Calculated properties

PBEsol on HSE06 geometries run on wurtzite ZnO, molybdenum-for-zinc substitution (Mo_{Zn}), charge +3, spin 1/2, about Cs symmetry, nucleus: O with 1 Mo at 1.79 Å and 2 Zn at 2.13 to 2.14 Å, 1.79 Å from the atom with the most spin finished: isotropic ¹⁷O hyperfine coupling a = 1.88 MHz, axial ¹⁷O hyperfine coupling b (A∥ = a + 2b) = 1.61 MHz, quadrupole coupling eQVzz/h of ¹⁷O = -0.50 MHz, net spin on the atom (in its Voronoi cell) = -0.003 electrons
rev-vdW-DF2 on r2SCAN+rVV10 geometries run on one Zn atom on free-standing monolayer 1H-MoTe2 with one Mo vacancy (remark: not checked against measurements) finished: barrier to pass through the sheet from its deepest site = 1.52 eV